Calculated properties

FePdP (space group P-62m) was studied in r2SCAN meta-GGA, where its maximum local moment m_max equals 3.02 μ_B, its net magnetization equals 0.29 T, its Fermi-level spin polarization magnitude equals 29 % and its energy advantage of parallel spin alignment over the best alternative arrangement equals -111.2 meV per magnetic atom.

Mn5Ti3Ge2O20 (space group P2/m) was studied in r²SCAN+U, where its maximum local moment m_max equals 2.60 μ_B, its net magnetization equals 0.00 T and its energy advantage of parallel spin alignment over the best alternative arrangement equals -6 meV per magnetic atom.

FeO9ReSr3V (space group P-3m1, No. 164) was studied in r2SCAN meta-GGA, where its maximum local moment m_max equals 3.73 μ_B, its net magnetization equals 0.27 T, its Fermi-level spin polarization magnitude equals 37 % and its energy advantage of parallel spin alignment over the best alternative arrangement equals 11 meV per magnetic atom.

Within r²SCAN+U, NiO(OH) (space group Pnma) is found to have a maximum local moment m_max of 1.06 μ_B, a net magnetization of 0.38 T, a Fermi-level spin polarization magnitude of 100 % and an energy advantage of parallel spin alignment over the best alternative arrangement of 12 meV per magnetic atom.

TaTi2W (space group F-43m, No. 216) was studied in r2SCAN meta-GGA, where its maximum local moment m_max equals 0.98 μ_B, its net magnetization equals 0.35 T, its Fermi-level spin polarization magnitude equals 30 % and its energy advantage of parallel spin alignment over the best alternative arrangement equals 60 meV per magnetic atom.

La3Mn4Sn4Sr (space group P4/nmm, No. 129) was studied in r2SCAN meta-GGA, where its maximum local moment m_max equals 4.19 μ_B, its net magnetization equals 0.00 T, its Fermi-level spin polarization magnitude equals 0.00 % and its energy advantage of parallel spin alignment over the best alternative arrangement equals -119 meV per magnetic atom.

Ac3Os (space group R-3, No. 148) was studied in r2SCAN meta-GGA (remark: the magnetic order is undecided), where its maximum local moment m_max equals 0.02 μ_B, its net magnetization equals 0.02 T and its Fermi-level spin polarization magnitude equals 2 %.

HMoO2 (space group Pmn21, No. 31) was studied in r²SCAN+U, where its maximum local moment m_max equals 1.74 μ_B, its net magnetization equals 0.00 T and its energy advantage of parallel spin alignment over the best alternative arrangement equals -37 meV per magnetic atom.

Within r²SCAN+rVV10, F3Nb2O3 (space group P-3m1, No. 164) is found to have a maximum local moment m_max of 0.16 μ_B, a net magnetization of 0.05 T, a Fermi-level spin polarization magnitude of 2 % and an energy advantage of parallel spin alignment over the best alternative arrangement of 4 meV per magnetic atom.

Cr3Al2Ge4 (space group I4/mmm) was studied in r2SCAN meta-GGA, where its maximum local moment m_max equals 3.25 μ_B, its net magnetization equals 0.00 T, its Fermi-level spin polarization magnitude equals 0.00 % and its energy advantage of parallel spin alignment over the best alternative arrangement equals -167 meV per magnetic atom.

Within r2SCAN meta-GGA, Al2CrMn5Si10 (space group P2, No. 3) is found to have a maximum local moment m_max of 1.63 μ_B, a net magnetization of 0.00 T and a Fermi-level spin polarization magnitude of 0.00 %.

Within r²SCANh, Cu5O8Pt2Zn (space group Immm, No. 71) (remark: the magnetic order is undecided) is found to have a maximum local moment m_max of 0.71 μ_B, a net magnetization of 0.06 T and an energy advantage of parallel spin alignment over the best alternative arrangement of -13 meV per magnetic atom.

Within r²SCAN+U, Ba2CuO6W (space group C2/m, No. 12) is found to have a maximum local moment m_max of 0.69 μ_B, a net magnetization of 0.00 T and an energy advantage of parallel spin alignment over the best alternative arrangement of -11 meV per magnetic atom.

Within r2SCAN meta-GGA, Co3Mn10N13 (space group C2/m, No. 12) is found to have a maximum local moment m_max of 3.18 μ_B and an energy advantage of parallel spin alignment over the best alternative arrangement of -87 meV per magnetic atom.

Within r²SCAN+U, Y2Cu3O6 (space group C2/m) is found to have a maximum local moment m_max of 0.68 μ_B, a net magnetization of 0.00 T and an energy advantage of parallel spin alignment over the best alternative arrangement of -8 meV per magnetic atom.

Ni9O10Zn (space group P-1, No. 2) was studied in r²SCAN+U, where its maximum local moment m_max equals 1.67 μ_B, its net magnetization equals 0.13 T and its energy advantage of parallel spin alignment over the best alternative arrangement equals -96 meV per magnetic atom.

La3AlTiTe7 (space group P63) was studied in r2SCAN meta-GGA (remark: the magnetic order is undecided), where its maximum local moment m_max equals 1.45 μ_B, its net magnetization equals 0.06 T and its energy advantage of parallel spin alignment over the best alternative arrangement equals 0.0 meV per magnetic atom.

Within r²SCAN+U, rhombohedral FeF3 (space group R-3c) is found to have a maximum local moment m_max of 4.08 μ_B, a net magnetization of 0.00 T and an energy advantage of parallel spin alignment over the best alternative arrangement of -135 meV per magnetic atom. Experimentally, FeF3 (R-3c) has an ordered moment of 4.45 μB (rhombohedral, for Fe, neutron diffraction) and a saturation magnetisation of 0.00402 T (300 K, weak ferromagnetic moment).

Bi12Br4LaSr15 (space group I4/mmm, No. 139) was studied in r²SCAN+rVV10 (remark: the magnetic order is undecided), where its maximum local moment m_max equals 0.18 μ_B, its net magnetization equals 0.00 T, its Fermi-level spin polarization magnitude equals 0.00 % and its energy advantage of parallel spin alignment over the best alternative arrangement equals -6 meV per magnetic atom.

CuO5Pd4 (space group Cccm, No. 66) was studied in r²SCAN+U, where its maximum local moment m_max equals 0.64 μ_B, its net magnetization equals 0.00 T, its Fermi-level spin polarization magnitude equals 0.00 % and its energy advantage of parallel spin alignment over the best alternative arrangement equals -28.7 meV per magnetic atom.

Within r²SCAN+rVV10, S6V3W (space group P6322, No. 182) is found to have a maximum local moment m_max of 2.13 μ_B, a net magnetization of 0.00 T and an energy advantage of parallel spin alignment over the best alternative arrangement of -32 meV per magnetic atom.

Within r²SCAN+U, GaK2O4V (space group Pbca, No. 61) (remark: the magnetic order is undecided) is found to have a maximum local moment m_max of 1.46 μ_B, a net magnetization of 0.19 T and an energy advantage of parallel spin alignment over the best alternative arrangement of 0.0 meV per magnetic atom.

Li3Mn3Sn2 (space group P4mm, No. 99) was studied in r2SCAN meta-GGA (remark: the magnetic order is undecided), where its maximum local moment m_max equals 4.12 μ_B, its net magnetization equals 0.31 T, its Fermi-level spin polarization magnitude equals 46 % and its energy advantage of parallel spin alignment over the best alternative arrangement equals -128 meV per magnetic atom.

LiNi3O4 (space group Pm-3m, No. 221) was studied in r²SCAN+U (remark: the magnetic order is undecided), where its maximum local moment m_max equals 1.59 μ_B, its net magnetization equals 0.28 T, its Fermi-level spin polarization magnitude equals 33 % and its energy advantage of parallel spin alignment over the best alternative arrangement equals -1 meV per magnetic atom.